First-principles data

Cs2LiAlI6 (space group P4/mmm) / PET-MAD-S 1.6 (machine-learned potential) / shear modulus (Hill average) 8.79 GPa / Young's modulus (Hill average) 21.83 GPa / elastic constant C11 28.06 GPa / elastic constant C12 11.97 GPa / elastic constant C13 6.57 GPa / elastic constant C33 22.52 GPa
tetragonal As1 In2 P1 (space group P-4m2) / PBEsol / shear modulus (Hill average) 28.29 GPa / Young's modulus (Hill average) 73.06 GPa / elastic constant C11 102.6 GPa / elastic constant C12 28.93 GPa / elastic constant C13 45.29 GPa / elastic constant C33 81.31 GPa
monoclinic Cu7 Ni1 (space group C2/m) / GFN1-xTB (tight binding) / shear modulus (Hill average) 18.21 GPa / Young's modulus (Hill average) 50.52 GPa
orthorhombic Co2 Fe1 Pd1 (space group Pmm2) / MACE-MPA-0 (machine-learned potential) / shear modulus (Hill average) 62.20 GPa / Young's modulus (Hill average) 165.6 GPa / Poisson's ratio (Hill average) 0.332 / longitudinal speed of sound in a polycrystal 5.168 km/s / transverse speed of sound in a polycrystal 2.595 km/s / elastic Debye temperature 372.4 K
rhombohedral N1 P1 V2 (space group R-3m) / PET-OMat-S (machine-learned potential) / shear modulus (Hill average) 70.89 GPa / Young's modulus (Hill average) 191.3 GPa / elastic constant C11 282.3 GPa / elastic constant C12 146.7 GPa / elastic constant C13 185.6 GPa / elastic constant C33 320.7 GPa
hexagonal C2 Pb1 Si1 (space group P-6m2) / r2SCAN+rVV10 / shear modulus (Hill average) 25.96 GPa / Young's modulus (Hill average) 69.32 GPa / elastic constant C11 304.0 GPa / elastic constant C12 186.5 GPa / elastic constant C13 6.86 GPa / elastic constant C33 26.62 GPa
cubic Ag3 I4 Na1 (space group P-43m) / PET-MAD-S 1.6 (machine-learned potential) / shear modulus (Hill average) 3.35 GPa / Young's modulus (Hill average) 9.58 GPa / elastic constant C11 24.55 GPa / elastic constant C12 21.42 GPa / elastic constant C44 5.55 GPa
monoclinic Ga1 N6 Sc5 (space group C2/m) / PET-MAD-S 1.6+D3(BJ) (machine-learned potential) / shear modulus (Hill average) 152.3 GPa / Young's modulus (Hill average) 367.5 GPa / Poisson's ratio (Hill average) 0.206 / longitudinal speed of sound in a polycrystal 9.241 km/s / transverse speed of sound in a polycrystal 5.621 km/s / elastic Debye temperature 834.7 K
beta-MgCl2 / PBE+D4 / shear modulus (Hill average) 11.80 GPa / Young's modulus (Hill average) 29.72 GPa / elastic constant C11 72.06 GPa / elastic constant C12 18.59 GPa / elastic constant C13 6.07 GPa
rhombohedral Co1 Ni2 Pt1 (space group R3m) / PET-OMat-S (machine-learned potential) / shear modulus (Hill average) 97.17 GPa / Young's modulus (Hill average) 251.8 GPa / elastic constant C11 371.7 GPa / elastic constant C12 147.1 GPa / elastic constant C13 114.2 GPa / elastic constant C33 358.9 GPa
tetragonal Ag2 Ca1 Ge1 O4 (space group I-42m) / MACE-MPA-0 (machine-learned potential) / shear modulus (Hill average) 11.38 GPa / Young's modulus (Hill average) 32.37 GPa / elastic constant C11 91.07 GPa / elastic constant C12 64.74 GPa / elastic constant C13 59.05 GPa / elastic constant C33 80.78 GPa
NbBi (space group I41md) / PET-MAD-S 1.6 (machine-learned potential) / shear modulus (Hill average) 63.37 GPa / Young's modulus (Hill average) 161.9 GPa / elastic constant C11 199.5 GPa / elastic constant C12 115.2 GPa / elastic constant C13 79.24 GPa / elastic constant C33 161.4 GPa
orthorhombic Ga1 In1 P1 Sb1 (space group Pmm2) / MACE-MPA-0 (machine-learned potential) / shear modulus (Hill average) 23.80 GPa / Young's modulus (Hill average) 62.07 GPa / Poisson's ratio (Hill average) 0.304 / Vickers hardness (empirical estimate) 3.594 GPa / longitudinal speed of sound in a polycrystal 4.111 km/s / transverse speed of sound in a polycrystal 2.182 km/s
cubic Pb3 Sr4 (space group I-43d) / PET-OMat-S (machine-learned potential) / shear modulus (Hill average) 5.83 GPa / Young's modulus (Hill average) 16.23 GPa / elastic constant C11 52.83 GPa / elastic constant C12 11.14 GPa / elastic constant C44 1.52 GPa
TiO2(B) (space group C2/m) / SevenNet-l3i5 (machine-learned potential) / shear modulus (Hill average) 56.62 GPa / Young's modulus (Hill average) 153.2 GPa [experiment: TiO2 (phase not stated): shear modulus = 112 GPa; TiO2 (tetragonal): Young's modulus = 283 GPa]
orthorhombic Ca1 O4 Te1 (space group Cmcm) / MACE-MPA-0 (machine-learned potential) / shear modulus (Hill average) 17.65 GPa / Young's modulus (Hill average) 44.04 GPa / Poisson's ratio (Hill average) 0.248 / longitudinal speed of sound in a polycrystal 3.661 km/s / transverse speed of sound in a polycrystal 2.120 km/s / elastic Debye temperature 276.1 K